{"formula": "Y2AgAu intermetallic", "sg": "Fm-3m", "xc": "DFT-r2SCAN", "C_abs/V of a small sphere in water (400–700 nm) [μm²/μm³]": 32, "C_abs/V of a small sphere in water (700–1350 nm) [μm²/μm³]": 7.2}
{"formula": "Y3Rh2Cu intermetallic", "sg": "P4/mmm", "xc": "DFT-r2SCAN", "C_abs/V of a small sphere in water (400–700 nm) [μm²/μm³]": 25, "C_abs/V of a small sphere in water (700–1350 nm) [μm²/μm³]": 6.2}
{"formula": "BaAg6Zn2 intermetallic", "sg": "P4/mmm", "xc": "DFT-r2SCAN", "C_abs/V of a small sphere in water (400–700 nm) [μm²/μm³]": 28, "C_abs/V of a small sphere in water (700–1350 nm) [μm²/μm³]": 2.9}
{"formula": "VIr3 intermetallic", "sg": "Pmmn", "xc": "DFT-r2SCAN", "C_abs/V of a small sphere in water (400–700 nm) [μm²/μm³]": 5.5, "C_abs/V of a small sphere in water (700–1350 nm) [μm²/μm³]": 2.3}
{"formula": "Y3Ag4Al2 intermetallic", "sg": "C2/m", "xc": "DFT-r2SCAN", "C_abs/V of a small sphere in water (400–700 nm) [μm²/μm³]": 31, "C_abs/V of a small sphere in water (700–1350 nm) [μm²/μm³]": 5.2}
{"formula": "SrPdBN", "sg": "P4/nmm", "xc": "DFT-r2SCAN", "C_abs/V of a small sphere in water (400–700 nm) [μm²/μm³]": 15, "C_abs/V of a small sphere in water (700–1350 nm) [μm²/μm³]": 7.7}
{"formula": "LaCu3Mn4O12", "sg": "Im-3", "xc": "r2SCAN+U", "C_abs/V of a small sphere in water (400–700 nm) [μm²/μm³]": 7.5, "C_abs/V of a small sphere in water (700–1350 nm) [μm²/μm³]": 4.6}
{"formula": "In2Ga intermetallic", "sg": "I4/mcm", "xc": "DFT-r2SCAN", "C_abs/V of a small sphere in water (400–700 nm) [μm²/μm³]": 3.9, "C_abs/V of a small sphere in water (700–1350 nm) [μm²/μm³]": 1.1}
{"formula": "IrCu2Zn", "sg": "P4/mmm", "xc": "DFT-r2SCAN", "C_abs/V of a small sphere in water (400–700 nm) [μm²/μm³]": 16, "C_abs/V of a small sphere in water (700–1350 nm) [μm²/μm³]": 5.3}
{"formula": "barium silver gold antimonide (Ba2Ag3AuSb4)", "sg": "P-4m2", "xc": "r2SCAN+rVV10", "C_abs/V of a small sphere in water (400–700 nm) [μm²/μm³]": 14, "C_abs/V of a small sphere in water (700–1350 nm) [μm²/μm³]": 10}
{"formula": "TiTa4Nb intermetallic", "sg": "P-3m1", "xc": "DFT-r2SCAN", "C_abs/V of a small sphere in water (400–700 nm) [μm²/μm³]": 18, "C_abs/V of a small sphere in water (700–1350 nm) [μm²/μm³]": 3.4}
{"formula": "yttrium nickel silicide (Y3Ni2Si4)", "sg": "C2/m", "xc": "DFT-r2SCAN", "C_abs/V of a small sphere in water (400–700 nm) [μm²/μm³]": 15, "C_abs/V of a small sphere in water (700–1350 nm) [μm²/μm³]": 6.2}
{"formula": "BaIrSn5 intermetallic", "sg": "P4/mmm", "xc": "DFT-r2SCAN", "C_abs/V of a small sphere in water (400–700 nm) [μm²/μm³]": 12, "C_abs/V of a small sphere in water (700–1350 nm) [μm²/μm³]": 4.4}
{"formula": "paramontroseite vanadium(IV) oxide", "sg": "Pnma", "xc": "r2SCAN+U", "C_abs/V of a small sphere in water (400–700 nm) [μm²/μm³]": 7.1, "C_abs/V of a small sphere in water (700–1350 nm) [μm²/μm³]": 12}
{"formula": "MnNiAl2 intermetallic", "sg": "P4/mmm", "xc": "DFT-r2SCAN", "C_abs/V of a small sphere in water (400–700 nm) [μm²/μm³]": 18, "C_abs/V of a small sphere in water (700–1350 nm) [μm²/μm³]": 6.9}
{"formula": "Ca3Au3Al", "sg": "C2/m", "xc": "DFT-r2SCAN", "C_abs/V of a small sphere in water (400–700 nm) [μm²/μm³]": 34, "C_abs/V of a small sphere in water (700–1350 nm) [μm²/μm³]": 4.9}
{"formula": "La8P3Se5", "sg": "R-3m", "xc": "r2SCAN+rVV10", "C_abs/V of a small sphere in water (400–700 nm) [μm²/μm³]": 9.7, "C_abs/V of a small sphere in water (700–1350 nm) [μm²/μm³]": 28}
{"formula": "Sc3CuGa3 intermetallic", "sg": "C2/m", "xc": "DFT-r2SCAN", "C_abs/V of a small sphere in water (400–700 nm) [μm²/μm³]": 21, "C_abs/V of a small sphere in water (700–1350 nm) [μm²/μm³]": 5.9}
{"formula": "Cu3Ga intermetallic", "sg": "Pm-3m", "xc": "DFT-r2SCAN", "C_abs/V of a small sphere in water (400–700 nm) [μm²/μm³]": 24, "C_abs/V of a small sphere in water (700–1350 nm) [μm²/μm³]": 2.1}
{"formula": "ScHfCu6 intermetallic", "sg": "Pmm2", "xc": "DFT-r2SCAN", "C_abs/V of a small sphere in water (400–700 nm) [μm²/μm³]": 19, "C_abs/V of a small sphere in water (700–1350 nm) [μm²/μm³]": 5.8}
{"formula": "barium copper gold germanide (BaCuAuGe2)", "sg": "I-4m2", "xc": "DFT-r2SCAN", "C_abs/V of a small sphere in water (400–700 nm) [μm²/μm³]": 16, "C_abs/V of a small sphere in water (700–1350 nm) [μm²/μm³]": 10}
{"formula": "Y2NiAg3 intermetallic", "sg": "Pmm2", "xc": "DFT-r2SCAN", "C_abs/V of a small sphere in water (400–700 nm) [μm²/μm³]": 26, "C_abs/V of a small sphere in water (700–1350 nm) [μm²/μm³]": 5.1}
{"formula": "lanthanum yttrium ruthenium silicide (LaYRu2Si2)", "sg": "P4mm", "xc": "DFT-r2SCAN", "C_abs/V of a small sphere in water (400–700 nm) [μm²/μm³]": 16, "C_abs/V of a small sphere in water (700–1350 nm) [μm²/μm³]": 6.0}
{"formula": "strontium titanium iridium oxide (Sr2TiIrO6)", "sg": "Fm-3m", "xc": "DFT-r2SCAN", "C_abs/V of a small sphere in water (400–700 nm) [μm²/μm³]": 8.1, "C_abs/V of a small sphere in water (700–1350 nm) [μm²/μm³]": 2.0}
{"formula": "barium rhodium carbide (Ba4Rh3C5)", "sg": "C2/m", "xc": "DFT-r2SCAN", "C_abs/V of a small sphere in water (400–700 nm) [μm²/μm³]": 18, "C_abs/V of a small sphere in water (700–1350 nm) [μm²/μm³]": 9.4}
{"formula": "SrYRh4 intermetallic", "sg": "F-43m", "xc": "DFT-r2SCAN", "C_abs/V of a small sphere in water (400–700 nm) [μm²/μm³]": 16, "C_abs/V of a small sphere in water (700–1350 nm) [μm²/μm³]": 2.7}
{"formula": "Ta5Nb5Mo2", "sg": "C2/m", "xc": "DFT-r2SCAN", "C_abs/V of a small sphere in water (400–700 nm) [μm²/μm³]": 13, "C_abs/V of a small sphere in water (700–1350 nm) [μm²/μm³]": 4.8}
{"formula": "AsTe", "sg": "I4/mmm", "xc": "r2SCAN+rVV10", "C_abs/V of a small sphere in water (400–700 nm) [μm²/μm³]": 10, "C_abs/V of a small sphere in water (700–1350 nm) [μm²/μm³]": 2.0}
{"formula": "ZrTiZn6", "sg": "P-6m2", "xc": "DFT-r2SCAN", "C_abs/V of a small sphere in water (400–700 nm) [μm²/μm³]": 16, "C_abs/V of a small sphere in water (700–1350 nm) [μm²/μm³]": 5.2}
{"formula": "HfCu4Al8 intermetallic", "sg": "I4/mmm", "xc": "DFT-r2SCAN", "C_abs/V of a small sphere in water (400–700 nm) [μm²/μm³]": 10, "C_abs/V of a small sphere in water (700–1350 nm) [μm²/μm³]": 3.3}
{"formula": "samarium cobalt boride (SmCo4B)", "sg": "P6/mmm", "xc": "DFT-r2SCAN", "C_abs/V of a small sphere in water (400–700 nm) [μm²/μm³]": 15, "C_abs/V of a small sphere in water (700–1350 nm) [μm²/μm³]": 4.3}
{"formula": "lanthanum rhodium zinc phosphide (La2Rh3ZnP4)", "sg": "P-4m2", "xc": "DFT-r2SCAN", "C_abs/V of a small sphere in water (400–700 nm) [μm²/μm³]": 15, "C_abs/V of a small sphere in water (700–1350 nm) [μm²/μm³]": 7.9}